According to DFT (r2SCAN), IrK$_{4}$O$_{4}$ in C2/m, monoclinic has an unsigned on-site spin magnetic moment (Ir, w/ SOC) of 1.12 Bohr magnetons and an unsigned on-site spin magnetic moment (O, w/ SOC) of 0.26 Bohr magnetons.
According to r²SCAN+U, NaUSiO5 in C2/c has an unsigned on-site spin magnetic moment (U, w/ SOC) of 0.83 Bohr magnetons.
According to DFT (r2SCAN), Cu$_{2}$PtFe in I$\bar{4}$m2, tetragonal has an unsigned on-site spin magnetic moment (Fe, w/ SOC) of 3.31 Bohr magnetons, an unsigned on-site spin magnetic moment (Pt, w/ SOC) of 0.31 Bohr magnetons and a total spin magnetization with SOC of 3.66 μB per formula unit.
At the r²SCAN+rVV10 level, TiCoTe$_{2}$ in Cmce, orthorhombic shows an unsigned on-site spin magnetic moment (Co, w/ SOC) of 1.31 Bohr magnetons, an unsigned on-site spin magnetic moment (Ti, w/ SOC) of 0.34 Bohr magnetons and a total spin magnetization with SOC of 0.99 μB per formula unit.
According to DFT (r2SCAN), IrRuMnV in F$\bar{4}$3m, cubic has an unsigned on-site spin magnetic moment (Mn, w/ SOC) of 3.77 Bohr magnetons.
At the r²SCAN+rVV10 level, Tl2CeSnTe4 in P2/m shows an unsigned on-site spin magnetic moment (Ce, w/ SOC) of 0.80 Bohr magnetons.
According to r²SCAN+rVV10, UAg$_{2}$Sr$_{2}$Se$_{5}$ in C2/m, monoclinic has an unsigned on-site spin magnetic moment (U, w/ SOC) of 1.91 Bohr magnetons.
At the DFT (r2SCAN) level, Sn$_{3}$Gd$_{8}$O$_{8}$ in C2/m, monoclinic shows an unsigned on-site spin magnetic moment (Gd, w/ SOC) of 6.80 Bohr magnetons.
According to r²SCAN+U+rVV10, MoCuTeO$_{6}$ in P$\bar{4}$2$_{1}$m, tetragonal has an unsigned on-site spin magnetic moment (Cu, w/ SOC) of 0.76 Bohr magnetons and a total spin magnetization with SOC of 1.00 μB per formula unit.
According to r²SCAN+rVV10, MnTe in F-43m has an unsigned on-site spin magnetic moment (Mn, w/ SOC) of 4.33 Bohr magnetons.
At the DFT (r2SCAN) level, NiUSb$_{2}$ in P4/nmm, tetragonal shows an unsigned on-site spin magnetic moment (U, w/ SOC) of 2.23 Bohr magnetons.
According to DFT (r2SCAN), Co$_{2}$LaSbN in Cmcm, orthorhombic has an unsigned on-site spin magnetic moment (Co, w/ SOC) of 1.21 Bohr magnetons and an unsigned on-site spin magnetic moment (N, w/ SOC) of 0.20 Bohr magnetons.
According to DFT (r2SCAN), HfMgY$_{2}$ in P4/mmm, tetragonal has an unsigned on-site spin magnetic moment (Hf, w/ SOC) of 0.31 Bohr magnetons.
According to r²SCAN+rVV10, MnRbSbTe$_{3}$ in P2$_{1}$/m, monoclinic has an unsigned on-site spin magnetic moment (Mn, w/ SOC) of 4.27 Bohr magnetons.
According to DFT (r2SCAN), Sc5HfGa3 in P63/mcm has an unsigned on-site spin magnetic moment (Hf, w/ SOC) of 0.50 Bohr magnetons and a total spin magnetization with SOC of 3.14 μB per formula unit.
At the r²SCAN+U+rVV10 level, KBiNiBr6 in P312 shows an unsigned on-site spin magnetic moment (Ni, w/ SOC) of 1.66 Bohr magnetons.